First-principles data

DFT-PBEsol gives HfCr2In (No. 123) (remark: not the ground state) a volume per atom of 16.3 Å3/atom.
DFT-r2SCAN gives Hg3Ag (No. 25) a volume per atom of 22.1 Å3/atom.